Formula & Case & Method & Remark & Δ$_r$H(298 K) [eV] \\
\hline
reaction Ti(N(CH3)2)2Cl2(g) + 4 SiH4(g) → TiSi2(s) + 2 CH3NCH2(g) + 2 SiH3Cl(g) + 6 H2(g) & - & CCSD(T) with measured sublimation enthalpies and rev-vdW-DF2's formation energy of the solid & - & 1.87 \\
reaction Ru(EtCp)(dmpd)(g) + 15 O2(g) → Ru(s) + 14 CO2(g) + 8 H2(g) + 2 H2O(g) & dmpd: 2,4-dimethylpentadienyl & CCSD(T) with measured sublimation enthalpies & - & -62.92 \\
deposition of solid Mo from MoCl$_5$ vapor and 5/8 equiv of gaseous Si$_2$H$_6$ with 5/4 SiCl$_4$ and 15/8 H$_2$ as gaseous byproducts & - & ωB97M(2) with measured sublimation enthalpies & the same calculation in ωB97M-V missed its lab check & -4.70 \\
reaction Ni(iPr-dad)2(g) + 15/2 AlI3(g) → NiAl(s) + 13/2 AlI(g) + 6 C2H2(g) + 4 HCN(g) + 16 HI(g) & iPr-dad: 1,4-diisopropyl-1,4-diazabutadiene & ωB97M-V with measured sublimation enthalpies and rev-vdW-DF2's formation energy of the solid & this method missed its lab check & 42.96 \\
the reaction MoF6(g) + 21/2 SiH2I2(g) → MoSi2(s) + 3/2 SiF4(g) + 7 SiHI3(g) + 7 H2(g) & - & ωB97M(2) with measured sublimation enthalpies and rev-vdW-DF2's formation energy of the solid & the same calculation in ωB97M-V missed its lab check & -10.02 \\
the reaction Ir(C2H4)2Cp(g) + 2 H2(g) → Ir(s) + 5/6 CpH(g) + 11/6 C2H4(g) + 7/6 CH4(g) & - & CCSD(T) with measured sublimation enthalpies & - & -0.96 \\
the reaction CoH(PF3)4(g) + 4/3 O3(g) → Co(s) + 4 POF3(g) + 1/2 H2(g) & - & ωB97M(2) with measured sublimation enthalpies & the same calculation in ωB97M-V missed its lab check & -10.23 \\
the reaction 2 Ni(Me-amd)2(g) + 3 SiH2I2(g) → Ni2Si(s) + 2 SiI3N(C(CH3)(NCH3))(CH3)(g) + 2 HMe-amd(g) + 2 H2(g) & HMe-amd: N,N'-dimethylacetamidine, Me-amd: N,N'-dimethylacetamidinate & CCSD(T) with measured sublimation enthalpies and rev-vdW-DF2's formation energy of the solid & - & -5.29 \\
the reaction NbH3Cp2(g) + 2 SiHCl3(g) + 3/2 H2(g) → NbSi2(s) + 2 CpH(g) + 6 HCl(g) & - & CCSD(T) with measured sublimation enthalpies and rev-vdW-DF2's formation energy of the solid & - & 3.76 \\
the reaction 5 MoI4(g) + 8 SiH3CH3(g) → Mo5Si3(s) + 5 SiI4(g) + 8 H2(g) + 8 CH4(g) & - & ωB97M(2) with measured sublimation enthalpies and rev-vdW-DF2's formation energy of the solid & the same calculation in ωB97M-V missed its lab check & -16.27 \\
the reaction 2 Al(CH3CH(CH2)CH3)3(g) + 1/2 [RhCl(PF3)2]2(g) → RhAl(s) + Al(CH3CH(CH2)CH3)2Cl(g) + 4 CH3C(CH2)CH3(g) + 2 PF3(g) + 2 H2(g) & - & ωB97M(2) with measured sublimation enthalpies and rev-vdW-DF2's formation energy of the solid & the same calculation in ωB97M-V missed its lab check & 0.56 \\
reaction 2 Ni(iPr-amd)2(g) + 7/2 [AlCl3]2(g) + 13/2 H2(g) → Ni2Al3(s) + 4 Al(iPr-amd)Cl2(g) + 13 HCl(g) & iPr-amd: N,N'-diisopropylacetamidinate & ωB97M-V with measured sublimation enthalpies and rev-vdW-DF2's formation energy of the solid & this method missed its lab check & 4.67 \\